[HSE06@PBE] tin platinum sulfide SnPtS4, sheet: ionization energy = 6.75 eV